Simulation summary

- oxygen vacancy (V_O) in the vicinity of the HfO2/GaAs(110) interface, 0.8 Å into the amorphous HfO2 from interface 1, the upper (110) face of GaAs against HfO2, at a site bonded to 1 Ga + 2 Hf: DFT-HSE06 (remark: one site in one model; a metastable level; the glass itself may hold the carrier; not converged with the cell's size; this method missed its lab check; includes rebonding) vertical charge transition level above the GaAs VBM (charge -1 → -2) 1.41 eV, Franck-Condon shift in the final state of the -1 → -2 charge transition 0.37 eV, vertical charge transition level above the GaAs VBM (charge -2 → -1) 0.67 eV, Franck-Condon shift in the final state of the -2 → -1 charge transition 0.37 eV, mass-weighted atomic displacement on charge capture or emission, ΔQ (-1/-2) 4.1 amu^½ Å